Simulation summary

## Ti4Ta7WRe3Al (Fm-3m, #225), (2 1 0) face
DFT-PBEsol results
surface energy: 2.72 J/m²

## CaNiAs (I41md, #109)
hybrid DFT (HSE06) results
calculated bandgap: 0.00 eV